According to revPBE, Sn2HfTiO6 (Amm2) (+2.4% uniaxial strain along [001], other dimensions held) has a calculated band gap of 2.03 eV.